HSE06 hybrid DFT gives In6Ga2As5Sb3 [Pm] a calculated highest occupied to lowest unoccupied eigenvalue gap of 0.083 eV.

r²SCAN+D3(BJ)-ATM gives an In-on-Ag substitution (In<sub>Ag</sub>) in AgCu<sub>7</sub> [#65] (1 of 4 replaced) (remark: doubtful: it includes the strain energy of another functional's geometry) a substitution energy E<sub>sub</sub> of -0.29 eV.